Computed values

Calculations on interstitial hydrogen near the interface between amorphous La2O3 and the underlying amorphous SiO2 (a-La2O3 side, 3.0 Å from interface 2, nearest neighbors 1 La and 1 O (q = +1), 3 La (q = -1)) with TASK (remark: one site in one model; shallow levels aren't counted; its depth differs with its charge) yield a lowest-formation-energy charge state with the Fermi level at the valence band edge of amorphous La2O3 of 1 e and a stable charge state at the CBM of amorphous La2O3 of -1 e.
Calculations on interstitial hydrogen near the interface between amorphous La2O3 and the underlying amorphous HfO2 (1.2 Å inside a-La2O3 from interface 1, coordinated by 1 O (q = +1) or 3 La (q = -1)) with hybrid DFT (HSE06) (remark: one site in one model; shallow levels aren't counted; includes a wider rearrangement of the stack) yield a lowest-formation-energy charge state with the Fermi level at the valence band edge of amorphous La2O3 of 1 e and a stable charge state at the CBM of amorphous La2O3 of -1 e.